Computed values

## (2×2) oxygen-covered Ru(0001) surface (¼ ML in threefold hcp sites), reaction [C6H5N]* + Hf(NMe2)4 → NMe2* + [C6H5N]Hf(NMe2)3 (Hf(NMe2)4 = tetrakis(dimethylamido)hafnium) at a full inhibitor layer of aniline (bound by aniline → C6H6N* + ½ H2; 4.0 per nm²), less one molecule per cell,, 1.76 nm² cell, gas at 10 Pa
transition-state theory on optB88-vdW//r²SCAN+rVV10 results
remark: not checked against measurements; the top may be a constrained point on the way into the layer; what leaves is a radical; with estimated vibrations
log10 of the net rate per site in s⁻¹, ignoring competing reactions (150 °C): -21.4
log10 of the net rate per site in s⁻¹, ignoring competing reactions (250 °C): -18.3
log10 of the net rate per site in s⁻¹, ignoring competing reactions (350 °C): -16.2

## amorphous HfO$_2$ with 6.7 OH per 100 Å² of surface, reaction O-H* + Hf(NMe2)4 → O-Hf(NMe2)3* + HNMe2 (Hf(NMe2)4 = tetrakis(dimethylamido)hafnium) at a full inhibitor layer of 1-hexyne (bound by BuCCH + OH* → C6H9* + H2O; 5.0 per nm²), 1.19 nm² cell
ωB97M-V//r²SCAN+rVV10 results
remark: not checked against measurements; from a constrained structure, not a true saddle; one patch of a glass that a learned potential made
transition-state energy (relative to the separated reactants): 4.34 eV
activation barrier (from the adsorbed state): 5.22 eV
shift of the transition-state energy by the inhibitor (inhibited less uninhibited surface, each at its best site): 6.47 eV

## dehydrated amorphous SiO$_2$ with 1.4 free OH groups per nm² and strained, exposed Si atoms, HfCl4 adsorbed on a full inhibitor layer of (dimethylamino)trimethylsilane (bound by SiMe3(NMe2) → SiC3H9* + C2H6N*; 0.7 per nm²), 1.45 nm² cell
transition-state theory on rev-vdW-DF2//r²SCAN+rVV10 results
remark: not checked against measurements; one patch of a glass that a learned potential made; the slab has a lower form; with estimated vibrations
Arrhenius activation energy of molecular desorption (250 °C): 0.72 eV
log10 of the rate constant of molecular desorption in s⁻¹ (150 °C): 9.5
log10 of the rate constant of molecular desorption in s⁻¹ (250 °C): 11.2
log10 of the rate constant of molecular desorption in s⁻¹ (350 °C): 12.3

## clean TiN(100) surface, reaction Mo(CO)6 → Mo(CO)5* + CO* at a full inhibitor layer of (dimethylamino)dimethyl(octyl)silane (bound by SiMe2(nOct)(NMe2) → SiC12H28N* + ½ H2; 1.1 per nm²), 1.78 nm² cell, gas at 10 Pa
transition-state theory on rev-vdW-DF2//r²SCAN+rVV10 results
remark: not checked against measurements; from a constrained structure, not a true saddle; with estimated vibrations
Arrhenius activation energy of the reaction from the adsorbed state (250 °C): 0.29 eV
log10 of the rate constant of the reaction from the adsorbed state in s⁻¹ (250 °C): 10.3
log10 of the forward rate per site in s⁻¹, ignoring the reverse reaction (250 °C): 2.5

## bare W(110), reaction [C4H9S]* + Hf(NMe2)4 → NMe2* + [C4H9S]Hf(NMe2)3 (Hf(NMe2)4 = tetrakis(dimethylamido)hafnium) at a full inhibitor layer of butanethiol (bound by BuSH → C4H9S* + ½ H2; 6.1 per nm²), less one molecule per cell,, 1.48 nm² cell
rev-vdW-DF2//r²SCAN+rVV10 results
remark: not checked against measurements; from a constrained structure, not a true saddle; the reference layer relaxed to a lower form
transition-state energy (relative to the separated reactants): 5.26 eV
activation barrier (from the adsorbed state): 5.82 eV

## clean Cu(110) surface, HfCl4 adsorbed on a full inhibitor layer of (dimethylamino)trimethylsilane (bound by SiMe3(NMe2) → SiC5H14N* + ½ H2; 1.9 per nm²), less one molecule per cell,, 1.08 nm² cell
transition-state theory on r²SCAN+rVV10 results
remark: not checked against measurements; the inhibitors move aside, over an unknown barrier; with estimated vibrations
Arrhenius activation energy of molecular desorption (250 °C): 2.59 eV
log10 of the prefactor of molecular desorption in s⁻¹ (250 °C): 17.3
log10 of the rate constant of molecular desorption in s⁻¹ (150 °C): -13.6
log10 of the rate constant of molecular desorption in s⁻¹ (250 °C): -7.7
log10 of the rate constant of molecular desorption in s⁻¹ (350 °C): -3.7